## monoclinic ZrO2 [P21/c], Al on Zr's site next to interstitial H, charge -1, spin 1/2, about C1 symmetry, nucleus: Zr with 7 O at 2.05 to 2.30 Å, 5.79 Å from the atom with the most spin
r²SCAN on HSE06 geometries results
remark: hardly checked against measurements for such a metal; this charge is never the stable one; much of the isotropic part may be the PAW potential's error; the isotropic part is numerically unsure by about 3 MHz; the orbital term is left out, and may be large; the isotropic part lacks core polarization; in a test radical the isotropic part was over 25% off the all-electron value
isotropic hyperfine parameter a for zirconium-91: -5.03 MHz